Calculated properties

* RuPtAl2 [P4/mmm, tetragonal]: MACE-MPA-0 (machine-learned potential) lowest Γ-point phonon frequency excluding acoustic modes (imaginary reported as negative) 123.5 1/cm
* SrPdO3 [P63mc]: PBEsol lowest Γ-point phonon frequency excluding acoustic modes (imaginary reported as negative) -119.5 1/cm, average high-frequency dielectric constant 5.673, long-wavelength refractive index n∞ averaged over polarisation directions 2.382
* Cs2AuH5 [I4mm, tetragonal]: PET-OMat-S (machine-learned potential) lowest Γ-point phonon frequency excluding acoustic modes (imaginary reported as negative) 46.62 1/cm
* MgCdInBi [Pmmm, orthorhombic], -2.4% strain along the [001] axis, no transverse cell relaxation: HSE06 lowest Γ-point phonon frequency excluding acoustic modes (imaginary reported as negative) 16.54 1/cm
* TaNb3C2P2 [P3m1, trigonal]: PBEsol lowest Γ-point phonon frequency excluding acoustic modes (imaginary reported as negative) 113.3 1/cm
* Nb2Zn [P4/nmm, tetragonal]: MACE-MPA-0 (machine-learned potential) lowest Γ-point phonon frequency excluding acoustic modes (imaginary reported as negative) 69.05 1/cm
* TiAuAl [F-43m]: PET-OMAD-S (machine-learned potential) lowest Γ-point phonon frequency excluding acoustic modes (imaginary reported as negative) 227.5 1/cm
* RaSnO3 [Pm-3m]: LDA lowest Γ-point phonon frequency excluding acoustic modes (imaginary reported as negative) 128.3 1/cm, refractive index difference ne − no 0.000